DFT results

At the GGA-PBE level, the (001) AuCuIn surface (space group Cmcm) (film thickness 9.1 Å) shows a density of states within about 0.2 eV of the Fermi level of 0.414 states/eV per atom.
At the GGA-PBE level, the (100) Ca3GaAl2Sb surface (space group Imm2) (film thickness 4.3 Å) shows a density of states within about 0.2 eV of the Fermi level of 0.714 states/eV per atom.
According to optB88-vdW, TaWN2 (space group Imm2) has a density of states within about 0.2 eV of the Fermi level of 0.356 states/eV per atom and a mean Fermi velocity of 5.320 10⁵ m/s.
At the r²SCAN level, the (100) YTiGe surface (space group P4/nmm) (film thickness 4.0 Å) shows a density of states within about 0.2 eV of the Fermi level of 1.676 states/eV per atom.
At the AM05 level, the (100) HfCoNiSi2 surface (space group I-4m2) (film thickness 5.5 Å) (remark: doubtful: the cell's symmetry or starting geometry may have kept it from a lower structure) shows a density of states within about 0.2 eV of the Fermi level of 0.981 states/eV per atom.
According to GGA-PBE, the (10-10) surface of hcp Ni (space group P63/mmc) (12.9 Å film) has a density of states within about 0.2 eV of the Fermi level of 2.017 states/eV per atom, a spin polarisation near the Fermi level of -82.77 % and a largest spin moment on one atom of 0.700 μB.
According to PW91, the (111) Mg2Pb surface (space group Fm-3m) (film thickness 4.0 Å) (remark: doubtful) has a density of states within about 0.2 eV of the Fermi level of 0.175 states/eV per atom.
At the GGA-PBEsol level, the (110) PdZnAl surface (space group F-43m) (film thickness 6.2 Å) shows a density of states within about 0.2 eV of the Fermi level of 0.363 states/eV per atom.
At the GGA-PBE level, the (11-20) HfWVC3 surface (space group P3m1) (film thickness 9.4 Å) shows a density of states within about 0.2 eV of the Fermi level of 0.323 states/eV per atom.
At the optB88-vdW level, the (001) η-AuSn4 surface (space group Ccce) (film thickness 13.1 Å) (remark: doubtful) shows a density of states within about 0.2 eV of the Fermi level of 0.528 states/eV per atom.
According to LDA, the (100) ordered W0.5Mo0.5N surface (space group Imm2) (film thickness 4.3 Å) has a density of states within about 0.2 eV of the Fermi level of 0.657 states/eV per atom.
At the GGA-PBEsol level, the (001) CrB-type NiB surface (film thickness 7.5 Å) shows a density of states within about 0.2 eV of the Fermi level of 0.372 states/eV per atom.